PbN3Br (space group P21/m, No. 11) by HSE06 => strong optical absorption onset E_onset at 10 μm⁻¹ 4.001 eV, reflectance (589 nm) 16.27 %, refractive index n (λ = 589 nm) 2.352, extinction coefficient k at 589 nm 0.000, refractive index n (λ = 193 nm) 1.872, extinction coefficient k at 193 nm 1.848
Sr2HfTiO6 (space group P4/mmm, No. 123), at p = 7.5 GPa by B1WC => strong optical absorption onset E_onset at 10 μm⁻¹ 4.587 eV, reflectance (589 nm) 13.04 %, refractive index n (λ = 589 nm) 2.130, extinction coefficient k at 589 nm 0.000, refractive index n (λ = 193 nm) 1.942, extinction coefficient k at 193 nm 0.614
WO3 (space group P6322, No. 182), with the lattice vectors of TeO3 by r2SCAN => strong optical absorption onset E_onset at 10 μm⁻¹ 2.486 eV, reflectance (589 nm) 29.46 %, refractive index n (λ = 589 nm) 3.374, extinction coefficient k at 589 nm 0.013, refractive index n (λ = 193 nm) 0.965, extinction coefficient k at 193 nm 1.772 [observed: unstrained WO3 (P21/c): refractive index = 2.5 (single crystal, 298 K, mean of principal indices, modified Chaulnes method)]
Zn2Cd2SSe3 (space group P-421m, No. 113) by PBEsol => strong optical absorption onset E_onset at 10 μm⁻¹ 2.561 eV, reflectance (589 nm) 24.40 %, refractive index n (λ = 589 nm) 2.918, extinction coefficient k at 589 nm 0.297, refractive index n (λ = 193 nm) 1.963, extinction coefficient k at 193 nm 1.825